We ran optB86b-vdW on a film with its surfaces parallel to the (0001) planes of tantalum disilicide (TaSi2) (thickness ≈ 9 Å, Sn substituted for the outermost Si) and found that its density of states within about 0.2 eV of the Fermi level is 0.671 states/eV per atom.
We ran SevenNet-0 (machine-learned potential) on Ca4BiSbO (Cmcm) and found that its energy of formation is -1.59 eV/atom.
When chalcopyrite magnesium germanium arsenide is calculated with PBEsol, the volume is 24.7 Å³/atom.
When As substituting for C (next to 1 Si and 3 Ta) in TaSiC2 (P3m1) (1 in 16) is calculated with PBEsol, the substitution energy is 1.78 eV.